W at the Σ17 (530)/[001] STGB of body-centered cubic Mo, solute concentration at the boundary of 1 atom/0.87 nm²; RPBE (remark: the same calculation in r2SCAN missed its lab check); min E_seg vs. substitutional solute in bulk Mo (E_seg < 0: segregation favored) 0.03 eV
α-cristobalite SiO2(101) with 4.9 single silanols per nm², O atom (in C2F3O2; bonded to C, and to Si of the surface) of the adsorbed product of the step OH* + CF3COOH → O2CCF3* + H2O, coverage 0.61 per nm²; r2SCAN+rVV10 (remark: the product may have lower forms); O-C bond distance 1.32 angstrom; oxygen–silicon bond distance to the surface 1.67 angstrom; height h above the top non-H atom of the adsorbate-free slab 0.1 angstrom
Ir (iridium) (Fm-3m), Pb on Ir's site at the coherent twin boundary on (111); DFT-r2SCAN (remark: not checked against measurements); E_seg at the site nearest the fault plane, negative for binding -0.114 eV
the reaction CH3CH(CH3)NCH2* → CH3CH(CH3)NCH* + H* on Si-terminated CoSi2(111); rev-vdW-DF2 (remark: not checked against measurements); energy change of the surface reaction, each species adsorbed on its own -0.19 eV
gas-phase reaction Nb(OEt)5 → Nb(OH)(OEt)4 + C2H4; transition-state theory on r2SCAN-D4//PBE0-D3(BJ) (remark: not checked against measurements); log10 of the first-order rate coefficient at the high-pressure limit, in s⁻¹, at 200 °C -13.3; log10 of the first-order rate coefficient at the high-pressure limit, in s⁻¹, at 300 °C -8.5; log10 of the first-order rate coefficient at the high-pressure limit, in s⁻¹, at 400 °C -5.1
one H2 molecule on free-standing graphene with a single C vacancy; rev-vdW-DF2 on r2SCAN+rVV10 geometries (remark: r2SCAN+rVV10 missed its lab check on the few such cases measured; one such state, which may not be the lowest); energy relative to the free gas (dissociated and chemisorbed) -2.92 eV
surface reaction H2(ads) → 2 H(ads) on Si-terminated IrSi(011) (lattice constants b < a < c); harmonic transition-state theory on rev-vdW-DF2 (remark: this method missed its lab check on barriers; the saddle is mainly another motion than the bond's breaking); log10 of the rate constant of the forward reaction in s⁻¹ at 200 °C 6.4; log10 of the rate constant of the forward reaction in s⁻¹ at 300 °C 7.2; log10 of the rate constant of the forward reaction in s⁻¹ at 400 °C 7.7; log10 k_b (s⁻¹ per site, unit coverages) at 300 °C 4.3; log10 of the reactive sticking coefficient at 300 °C -4.5
bare Cu(110), recoil ejection of Cu from the surface, kick along the outward normal to the Cu atom, which has 11 Cu-Cu bonds to the surface and lies 1.14 Å below the highest atom, 0.72 nm² cell at 0 K, one trajectory after a recoil of 5.978 eV; r2SCAN molecular dynamics; normal kinetic energy of the Cu atom at 13.75 fs 5.42 eV; normal kinetic energy of the Cu atom at 25.12 fs 4.86 eV; normal kinetic energy of the Cu atom at 39.34 fs 4.67 eV; normal kinetic energy of the Cu atom at 51.33 fs 4.56 eV; normal kinetic energy of the Cu atom at 66.21 fs 3.96 eV; normal kinetic energy of the Cu atom at 82.55 fs 3.09 eV